Computed values

Calculations on a copper substitutional on carbon in 4H-SiC (4H structure, k site of the C sublattice, charge state 0, 2S = 3, n_def = 1e20 cm⁻³) with PBEsol (partly with r2SCAN force constants) + T-matrix and Boltzmann transport (remark: the same calculation in r2SCAN missed its lab check; leaves out scattering by the defect's spin or reorientation; from a small supercell, whose images affect the defect strongly) yield a mean phonon-defect scattering rate at 2 THz (mass perturbation only) of 0.32 ns⁻¹, a mean phonon-defect scattering rate at 3 THz (mass perturbation only) of 2.0 ns⁻¹, a mean phonon-defect scattering rate at 4 THz (mass perturbation only) of 9.1 ns⁻¹, a mean phonon-defect scattering rate at 6 THz (mass perturbation only) of 140 ns⁻¹, a mean phonon-defect scattering rate at 8 THz (mass perturbation only) of 92 ns⁻¹ and a mean phonon-defect scattering rate at 12 THz (mass perturbation only) of 55 ns⁻¹.
Calculations on a threefold-coordinated Si atom bonded to two Ge and one O close to the interface between a HfO2/SiO2 bilayer and Si0.75Ge0.25(001) epitaxially strained to Si (0.4 Å into the Si0.75Ge0.25 from interface 4, the lower (001) face of Si0.75Ge0.25 against SiO2, total charge 0, reaction: Si-H + HF → Si-F + H2) with HISS (remark: one path at one site in one model; the molecule starts bonded to another atom; an end point may not be fully relaxed; not checked against measurements) yield a barrier for the forward reaction of 2.04 eV.
With transition-state theory on ωB97M-V//r2SCAN+rVV10, we obtain for the etch step (*N)SiF3 + PF5(g) → *N(PF4) + SiF4(g) (PF5 breaking the last Si-N back bond; once the site has reacted with 2 HF; the site also has a dative bond) on β-Si3N4 (0001) slab with 6.0 surface NH2 and 6.0 surface NH per square nanometer (surface unit cell of 1.50 nm²) (remark: r2SCAN+rVV10 missed its lab check on barriers; a higher saddle may lie on the way; other bonds change too; the reference surface relaxed to a lower form) a log10 of the reaction rate per free site (s⁻¹) from the gas at 1 Torr and 25 °C of -24.0, a log10 of the reaction rate per free site (s⁻¹) from the gas at 1 Torr and 250 °C of -13.9, a log10 of the reaction rate per free site (s⁻¹) from the gas at 1 Torr and 600 °C of -8.4, a lg(k/s⁻¹) at 25 °C, reactant already adsorbed of -17.2, a lg(k/s⁻¹) at 250 °C, reactant already adsorbed of -5.3 and a lg(k/s⁻¹) at 600 °C, reactant already adsorbed of 1.1.
Calculations on bare AlN(10-10) following hydrogen adsorption, 2.2 × 10¹⁴ cm⁻² H added (surface unit cell of 0.93 nm²) with r2SCAN+rVV10 yield a mean net atomic charge (Bader) before modification, surface Al that gains 1 added H neighbors of 2.43 e, a mean net atomic charge (Bader) after modification, surface Al with 1 added H neighbors of 2.45 e, a mean d(Al–N) of intact back bonds, pre-modification, surface Al receiving 1 added H of 1.810 Å and a mean d(Al–N) of intact back bonds, post-modification, surface Al with 1 added H of 1.908 Å.
With optB88-vdW//r2SCAN+rVV10, we obtain for the reaction Ru(EtCp)(NC4H4) → Ru(EtCp)* + NC4H4* (Ru(EtCp)(NC4H4) = (ethylcyclopentadienyl)(pyrrolyl)ruthenium) on clean (110) facet of W (1.13 nm² surface unit cell) (remark: r2SCAN+rVV10 missed its lab check on barriers; a higher saddle may lie on the way) a transition-state energy relative to the separated reactants of -3.79 eV.
Calculations on the aqueous equilibrium [CdCl(H2O)5]⁺ + Cl⁻ ⇌ [CdCl2(H2O)4] + H2O with PBE0-D3(BJ)/SMD//B3LYP-D4 with no outer waters (remark: the same calculation in ωB97M-V/SMD missed its lab check; the method's mean absolute error on like measurements is 8.8 log units) yield a binding constant expressed as log10 K at 25 °C of 8.6.
Calculations on a neutral Si atom on Ga's site in bare GaN(0001)-2×2 surface with Ga adatoms (surface cell area 1.05 nm²) with rev-vdW-DF2//r2SCAN+rVV10 (remark: r2SCAN+rVV10 missed its lab check; the polar slab has an unscreened field) yield a segregation energy from the fifth atomic layer to an adatom's place (negative if favourable) of 1.18 eV, a segregation energy from the fifth atomic layer to the top atomic layer (a site that bears an adatom) (negative if favourable) of 0.04 eV, a segregation energy from the fifth atomic layer to the top atomic layer (a threefold site) (negative if favourable) of 0.47 eV and a ΔE_seg from the 5th to the 3rd atomic layer (negative favours segregation) of -0.51 eV.
Calculations on the reaction CH2NH* → CH2* + NH* on Ru/Si-terminated CsCl-type RuSi(110) with RPBE//rev-vdW-DF2 yield an activation energy (Ea) relative to the adsorbed reactant state of 1.48 eV and a transition-state energy referenced to the vapor-phase reactant of 1.09 eV.
With CCSD(T)//ωB97X-D3(BJ), we obtain for the Br-loss channel forming BBrI⁻ in DEA to gaseous BBr2I (remark: not checked against measurements) a thermochemical threshold Eth(0 K) of 2.29 eV.
Calculations on monoclinic (P21/c) HfO2 with Er on 6.25% of the cation sites and compensating vacancies on 1.56% of the O sites (clamped to the polar phase's (111) plane at -2% biaxial strain, in its own lowest orientation, one quasi-random Hf30Er2O63 cell) with r2SCAN+rVV10 (remark: the monoclinic phase is strongly distorted) yield a volume per cation site of 34.28 Å3 and an average biaxial film stress σf (compressive negative) of -2.2 GPa.
With ωB97M-V//ωB97X-D3(BJ), we obtain for the gas-phase reaction Hf(CH3O)3Cp + C6H5OH → Hf(OC6H5)(CH3O)3 + CpH (second reactant: a molecular model of a phenolic hydroxyl; surface modeled: an oxidised carbon mask, or a resist) (remark: not checked against measurements) a molar reaction enthalpy ΔrH at T = 298 K of 2.8 kJ/mol, a reaction Gibbs energy ΔrG at 100 °C and 1 bar of -7.9 kJ/mol, a reaction Gibbs energy ΔrG at 200 °C and 1 bar of -9.5 kJ/mol, a reaction Gibbs energy ΔrG at 300 °C and 1 bar of -10.8 kJ/mol and a reaction Gibbs energy ΔrG at 400 °C and 1 bar of -11.9 kJ/mol.
With r2SCAN+rVV10, we obtain for Zn/Zr co-doped rocksalt GaN with 16.7% Zn and 16.7% Zr on the cation sites (cell and ions relaxed to zero stress, single Ga32Zn8Zr8N48 SQS cell) an effective coordination number of Ga of 5.8, a mean Ga bond length of 2.121 Å, an effective coordination number of Zr of 5.8, a mean Zr bond length of 2.191 Å, an effective coordination number of Zn of 5.7 and a mean Zn bond length of 2.197 Å.